DFT results

Ga<sub>3</sub>Ca<sub>3</sub>Ge<sub>3</sub>O<sub>14</sub> (P321, #150); r²SCAN; avg. Bader charge (Ca) 1.66 e; avg. Bader charge (Ga) 1.97 e; avg. Bader charge (Ge) 2.45 e; avg. Bader charge (O) -1.30 e
NHXeSF<sub>11</sub>As (P-1, #2); r2SCAN+rVV10; avg. Bader charge (As) 3.26 e; avg. Bader charge (N) -0.86 e; avg. Bader charge (H) 0.51 e; avg. Bader charge (Xe) 0.95 e; avg. Bader charge (S) 3.73 e; avg. Bader charge (F) -0.69 e
Tl<sub>4</sub>Se<sub>2</sub>S (Cmcm, #63); r2SCAN+rVV10; avg. Bader charge (Tl) 0.59 e; avg. Bader charge (Se) -0.78 e; avg. Bader charge (S) -0.81 e
TaSr<sub>2</sub>N<sub>3</sub> (C2/c, #15); r²SCAN; avg. Bader charge (Sr) 1.50 e; avg. Bader charge (Ta) 2.31 e; avg. Bader charge (N) -1.77 e
Pb2IBrF2 (P4mm); r2SCAN+rVV10; avg. Bader charge (Pb) 1.41 e; avg. Bader charge (I) -0.55 e; avg. Bader charge (Br) -0.65 e; avg. Bader charge (F) -0.81 e
MgCo<sub>5</sub>P<sub>8</sub>O<sub>28</sub> (P-1, #2); r2SCAN+U; avg. Bader charge (Mg) 1.80 e; avg. Bader charge (Co) 1.74 e; avg. Bader charge (P) 3.89 e; avg. Bader charge (O) -1.49 e
Sb3TeSe6 (P21/m); r2SCAN+rVV10; avg. Bader charge (Sb) 1.00 e; avg. Bader charge (Te) 0.63 e; avg. Bader charge (Se) -0.60 e
Ga<sub>6</sub>RhRuBa<sub>2</sub> (Immm, #71); r²SCAN; avg. Bader charge (Ba) 1.12 e; avg. Bader charge (Ru) -1.01 e; avg. Bader charge (Rh) -1.14 e; avg. Bader charge (Ga) -0.01 e
Cu<sub>4</sub>Mo (I4/mmm, #139); r²SCAN; avg. Bader charge (Mo) 0.30 e; avg. Bader charge (Cu) -0.08 e
La4IrTe2S (P2/m); r2SCAN+rVV10; avg. Bader charge (La) 1.55 e; avg. Bader charge (Ir) -2.10 e; avg. Bader charge (Te) -1.30 e; avg. Bader charge (S) -1.49 e
Al<sub>2</sub>CoSc<sub>8</sub> (Immm, #71); r²SCAN; avg. Bader charge (Sc) 1.08 e; avg. Bader charge (Co) -3.34 e; avg. Bader charge (Al) -2.66 e
Pb2GeSbS5 (Cmc21); r2SCAN+rVV10; avg. Bader charge (Pb) 1.11 e; avg. Bader charge (Ge) 1.10 e; avg. Bader charge (Sb) 1.21 e; avg. Bader charge (S) -0.91 e